Zr2SnN(10-12) in P63/mmc was studied in GGA-PBEsol, where its surface energy σ equals 1.66 J/m2.

Within r2SCAN meta-GGA, Ti2Re(01-11) in P-3m1 is found to have a surface energy σ of 2.44 J/m2.

Within r2SCAN meta-GGA, SnIrTe(1 1 -1) in P21/c is found to have a surface energy σ of 1.10 J/m2.

Within r2SCAN meta-GGA, CaZn2(0 1 0) in Imma is found to have a surface energy σ of 0.97 J/m2.